When a free-standing (110) film of 8 cation layers cut from monoclinic (P21/c) HfO2 (with 3 × (O replaced by 2 F) on each face per 38 Å² cell) is calculated with LDA on r²SCAN+rVV10 geometries (remark: not checked against measurements), the surface energy (mean of both faces, relative to the crystal and free HF and H2O at 0 K) is -0.76 J m⁻², the excess energy over the bulk monoclinic (P21/c) polymorph and free HF and H2O molecules at 0 K is -225.4 meV per cation, the reaction energy ΔEr of the pristine film with HF, releasing H2O, per O replaced by 2 F (negative if favourable) is -1.955 eV and the abs(E_vac(top face) − E_vac(bottom face)) is 0.00 eV.

When a vacuum-separated ZrO2 (010) slab containing 6 cation layers and constructed from the monoclinic structure (space group P21/c) (adsorbate: O as peroxide, atoms added per face per cell: 2, cell area: 27 Å²) is calculated with PBEsol on r²SCAN+rVV10 geometries (remark: not checked against measurements), the surface energy (mean of both faces, relative to the crystal and free O2 at 0 K) is 1.19 J m⁻², the energy measured from the monoclinic (P21/c) bulk and a reservoir of free O2 at 0 K is 332.6 meV per cation, the adsorption energy per O atom as peroxide, relative to the bare film and O2 (negative if favorable) is -0.115 eV and the abs(E_vac(top face) − E_vac(bottom face)) is 0.01 eV.

We ran r²SCAN on r²SCAN+rVV10 geometries on a vacuum-separated Hf0.5Zr0.5O2 (100) slab containing 6 cation layers and constructed from the monoclinic structure (space group P21/c) (ordering: alternating Hf/Zr planes, surface substitution: O → 2 F, substitutions per face per cell: 2, cell area: 27 Å²) (remark: not checked against measurements) and found that its surface energy (mean of both faces, relative to the crystal and free HF and H2O at 0 K) is -1.00 J m⁻², its excess energy over the bulk monoclinic (P21/c) polymorph and free HF and H2O molecules at 0 K is -285.6 meV per cation, its reaction energy ΔEr of the pristine film with HF, releasing H2O, per O replaced by 2 F (negative if favourable) is -2.429 eV and its abs(E_vac(top face) − E_vac(bottom face)) is 0.00 eV.